Computed values

formula & space group & method & remark & result \\
\hline
SbSe & Imm2 & r2SCAN + spin-orbit coupling & The undoped crystal's own electrons and holes change the coefficient by 10 μV/K or more up to 10²⁰ per cm³ at 300 K, up to 10²⁰ at 600 K and up to 10²⁰ at 900 K, and the second set's often at heavier doping and lower temperature too. Those values, of which some even have their sign reversed, hang on the overlap, and on giving electrons and holes the same relaxation time. r2SCAN can close a real gap. HSE06 gives these bands a gap of 0.02 eV & relaxation-time-normalized electrical conductivity of the undoped crystal parallel to the a axis at 300 K 4.4 ×10¹⁸ per Ω m s; relaxation-time-normalized electrical conductivity of the undoped crystal parallel to the a axis at 600 K 14 ×10¹⁸ per Ω m s; relaxation-time-normalized electrical conductivity of the undoped crystal parallel to the a axis at 900 K 32 ×10¹⁸ per Ω m s; conductivity-to-relaxation-time ratio (undoped, b direction, 300 K) 2.1 ×10¹⁸ per Ω m s; conductivity-to-relaxation-time ratio (undoped, b direction, 600 K) 3.5 ×10¹⁸ per Ω m s; conductivity-to-relaxation-time ratio (undoped, b direction, 900 K) 5.5 ×10¹⁸ per Ω m s \\
AsAu$_{2}$P$_{2}$ & C2/m & HSE06 + spin-orbit coupling & - & intrinsic conductivity per relaxation time σ/τ at 300 K along the least conductive axis 0.38 ×10¹⁸ per Ω m s; intrinsic conductivity per relaxation time σ/τ at 600 K along the least conductive axis 1.1 ×10¹⁸ per Ω m s; intrinsic conductivity per relaxation time σ/τ at 900 K along the least conductive axis 2.0 ×10¹⁸ per Ω m s \\
BiMgO$_{3}$ & P2$_{1}$/c & r2SCAN + spin-orbit coupling & - & ratio of electrical conductivity to relaxation time at 900 K without doping 0.00077 ×10¹⁸ per Ω m s \\
ordered Cd$_{0.5}$Zn$_{0.5}$Te & Cm & HSE06 + spin-orbit coupling & - & relaxation-time-normalized electrical conductivity of the undoped crystal along its most conductive axis at 900 K 0.00021 ×10¹⁸ per Ω m s; undoped electrical conductivity over relaxation time along the second principal axis at 900 K 0.00021 ×10¹⁸ per Ω m s; intrinsic conductivity per relaxation time σ/τ at 900 K along the least conductive axis 0.00020 ×10¹⁸ per Ω m s \\
Ag2BeSnS4 & I-42m & r2SCAN + spin-orbit coupling & The undoped crystal's own electrons and holes change the coefficient by 10 μV/K or more up to 10¹⁹ per cm³ at 900 K, and the second set's often at heavier doping and lower temperature too. Those values, of which some even have their sign reversed, hang on the gap, and on giving electrons and holes the same relaxation time. r2SCAN usually makes a gap too narrow. HSE06 gives these bands a gap of 1.45 eV & ratio of electrical conductivity to relaxation time at 600 K without doping 0.0033 ×10¹⁸ per Ω m s; ratio of electrical conductivity to relaxation time at 900 K without doping 0.078 ×10¹⁸ per Ω m s \\
As$_{2}$Be & P2$_{1}$/c & HSE06 + spin-orbit coupling & - & ratio of electrical conductivity to relaxation time at 900 K without doping 0.0027 ×10¹⁸ per Ω m s \\
GeTe & Pnma & r2SCAN + spin-orbit coupling & The undoped crystal's own electrons and holes change the coefficient by 10 μV/K or more up to 10¹⁹ per cm³ at 600 K and up to 10²⁰ at 900 K, and the second set's often at heavier doping and lower temperature too. Those values, of which some even have their sign reversed, hang on the gap, and on giving electrons and holes the same relaxation time. r2SCAN usually makes a gap too narrow. HSE06 gives these bands a gap of 0.48 eV & ratio of electrical conductivity to relaxation time at 300 K without doping 0.014 ×10¹⁸ per Ω m s; ratio of electrical conductivity to relaxation time at 600 K without doping 0.53 ×10¹⁸ per Ω m s; ratio of electrical conductivity to relaxation time at 900 K without doping 2.3 ×10¹⁸ per Ω m s \\
GeInS$_{3}$ & P-31m & r2SCAN + spin-orbit coupling & - & relaxation-time-normalized electrical conductivity of the undoped crystal parallel to the a axis at 900 K 0.0011 ×10¹⁸ per Ω m s; undoped electrical conductivity over relaxation time along the c axis at 900 K 0.00096 ×10¹⁸ per Ω m s \\